monoclinic FeNiSi₂ (P2₁) by PBE (remark: doubtful) => Voigt–Reuss–Hill shear modulus 111.1 GPa, VRH Young's modulus 282.9 GPa, ν_H 0.273, longitudinal sound velocity v_l (polycrystalline) 7.471 km s⁻¹, polycrystalline shear wave velocity 4.174 km s⁻¹, Debye temperature from elastic wave velocities 619.9 K
monoclinic HfO2 (P21/c), F substituting for O (4-fold site), 1 in 16 by rev-vdW-DF2 (remark: doubtful: it includes the strain energy of another functional's geometry) => substitutional energy 2.28 eV
BaSrGaVO6 (F-43m) by PBEsol => ω_max(Γ) of the simulation cell 753.7 cm-1, harmonic average of the effective mass of holes over crystal directions 1.153 mₑ
Co3NiSi8 (I4/mmm), neutral Co vacancy (site 1 of 2), 24-atom cell, from the pure elements by MACE-MPA-0 (machine-learned potential) => formation energy 2.82 eV
SbI3F8 (P-1) by PBE+D3(BJ) (remark: doubtful) => electron band mass 1.98 mₑ
AgGaSeTe (P3m1) by PET-OMat-S (machine-learned potential) => atomic volume 23.4 Å³/atom
Heusler MnNi₂Sb, (110) slab, 4.2 Å thick film by PET-OMat-S (machine-learned potential) => surface energy 0.95 J m-2
Na₂ReI₄Br₂, ultrathin sheet by HSE06 (remark: doubtful: it includes the strain energy of another functional's geometry) => enthalpy of mixing from the two-dimensional end members Na₂ReI₆ and Na₂ReBr₆ of the same structure type 1.785 meV/atom
orthorhombic TiSi (Cmmm), (010) slab, 4.1 Å thick film by r2SCAN+rVV10 => vacuum work function 3.65 eV
monoclinic FeNi₂ (P2/m), (001) slab, 18.1 Å thick film by PBEsol => ⟨d_NN⟩ 2.440 Å, height difference between the highest and lowest nuclei in the film 16.15 Å, minimum interatomic distance 2.412 Å
trigonal LiSbTe₂ (P-3m1), (11-20) slab, 8.5 Å thick film by r2SCAN+rVV10 (remark: doubtful: it includes the strain energy of another functional's geometry) => surface energy 0.45 J m-2
orthorhombic K₂Au₂GeSe₄ (Fddd), (010) slab, 14.0 Å thick film by HSE06@PBE => computed lowest direct bandgap 2.225 eV
orthorhombic TaNb₅N₆ (Pmm2), Hf incorporated on the Nb sublattice (site 3 of 3), dopant: Hf, 20% by PBE => lattice parameter a 2.971 Å, cell parameter along the b axis 8.659 Å, unit-cell parameter c 5.158 Å, mean dopant-site bond length (CN = 6) 2.280 Å, lattice volume change on a per-atom basis 1.618 %
trigonal Pb₃SSeTe (P3m1), neutral Se-on-Pb antisite (next to 3 S and 3 Se), 24-atom supercell, referenced to the pure elements by r2SCAN => formation energy 2.53 eV
monoclinic ZrTiO₄ (Pc) by SevenNet-0 (machine-learned potential) => formation energy -3.21 eV per atom [expt.: ZrTiO4 (Pbcn): formation enthalpy = -2024.1 kJ/mol (298 K)]
trigonal CuFeSe₂ (P3m1) by MACE-MPA-0 (machine-learned potential) => C44 11.93 GPa, ν_H 0.404, longitudinal sound velocity v_l (polycrystalline) 3.605 km s⁻¹, polycrystalline shear wave velocity 1.445 km s⁻¹, Debye temperature from elastic wave velocities 175.5 K
orthorhombic FePtNi₂ (Imma), (110) slab, 6.3 Å thick film by PBEsol => ⟨d_NN⟩ 2.495 Å, height difference between the highest and lowest nuclei in the film 4.281 Å, minimum interatomic distance 2.469 Å
hexagonal NbS₂ (P6₃/mmc) by vdW-DF (remark: doubtful) => electronic density of states near the Fermi level (within about 0.4 eV) 0.694 states/eV per atom
monoclinic SnPt₂S₂Se₄ (C2), ultrathin sheet, 2-layer slab by rev-vdW-DF2 (remark: doubtful) => electron band mass 1.67 mₑ
monoclinic Ga₄TeSeS₂ (Pm) by PBE => average distance from Se to its 3 nearest neighbors 2.492 Å, average distance from Te to its 3 nearest neighbors 2.655 Å
GaAs, (110) slab, 10.1 Å thick film by MACE-MPA-0 (machine-learned potential) => surface energy 0.58 J m-2 [expt.: surface energy = 0.87 J/m² ((110) face, fracture energy, fracture experiments)]
orthorhombic MgZn (Amm2) by PBEsol => atomic volume 18.1 Å³/atom
2H Cu₃Al martensite, (100) slab, 8.5 Å thick film by PBE => surface energy 1.27 J m-2
trigonal Co₂NiSi₆ (P-3m1), (10-10) slab, 13.1 Å thick film by PBEsol => vacuum work function 4.94 eV
InN by HSE03 => computed energy band gap 0.40 eV [expt.: band gap = 0.69 eV (wurtzite, 298 K)]
Ti2NbN3 (I4/mmm), (001) surface, 12.9 Å film by revPBE => computed energy band gap 0.00 eV
cubic NaBi₃ (Pm-3m) by WC => atomic volume 30.0 Å³/atom
FeB-type HfSi, (100) slab, 10.3 Å thick film by PBEsol => vacuum work function 2.85 eV
trigonal Mg₂ZnO₃ (P-3m1), neutral Mg vacancy (site 1 of 2), 48-atom supercell, referenced to the pure elements by PBE+D3 (remark: doubtful: it includes the strain energy of another functional's geometry) => formation energy 8.14 eV
cubic BN (F-43m), Si incorporated on the B sublattice, 1 in every 27 substituted by HSE06 => computed widest DOS gap near the Fermi level E_F 5.375 eV, computed HOMO-LUMO energy gap ΔE_HL 0.000 eV [expt.: undoped BN (zincblende, F-43m): band gap = 6.4 eV (300 K)]
monoclinic InGaSe₂ (Cm), ultrathin sheet, 1L by PBE+D3(BJ) (remark: doubtful) => valence band maximum below the vacuum level 5.91 eV
rhombohedral Al₂SeS (R3m) by PBE+D3(BJ) => atomic volume 22.9 Å³/atom